| crystal | symmetry | theory | remark | average DOS within approximately ±0.2 eV of the Fermi level [states/eV per atom] |
|---|---|---|---|---|
| Ti5Ir | C2/m | PBEsol | - | 1.426 |
| La2Pd4GaAl3 | P-4m2 | AM05 | doubtful | 0.751 |